DFT results

CsSn2Br5 (#140) by r²SCAN+rVV10 → net moment 0.00 μB/atom
Tl2AgTaTe4 (#121) by r²SCAN+rVV10 → net moment 0.00 μB/atom
Re47In (#189) by r2SCAN meta-GGA → net moment 0.00 μB/atom
Re2Os2Ir (#166) by r2SCAN meta-GGA → net moment 0.00 μB/atom
CaPd2Ge2 (I4/mmm) by r²SCAN+rVV10 → net moment 0.00 μB/atom
Cu3Mg2TaO6 (#12) by r2SCAN meta-GGA → net moment 0.00 μB/atom
La3Al (#221) by r²SCAN+rVV10 → net moment 0.00 μB/atom
Ni2Pd2Bi3Sb (#187) by r2SCAN meta-GGA → net moment 0.00 μB/atom
Gd3Co2P5 (#139) by r2SCAN meta-GGA (remark: the magnetic order is undecided) → net moment 0.55 μB/atom
CaThSi3 (#63) by r²SCAN+rVV10 → net moment 0.00 μB/atom
Ca2SmNi2 (#12) by r2SCAN meta-GGA (remark: 4f moments left out) → net moment 0.00 μB/atom
Pb2GeSiO6 (#163) by r²SCAN+rVV10 → net moment 0.00 μB/atom
KTlCO3 (#15) by r2SCAN meta-GGA → net moment 0.00 μB/atom
GdSI (Pmmn) by r²SCAN+rVV10 → net moment 0.00 μB/atom
ReIrSi3 (P-4c2) by r2SCAN meta-GGA → net moment 0.00 μB/atom
NbOBr2F (Cmcm) by r²SCAN+rVV10 → net moment 0.00 μB/atom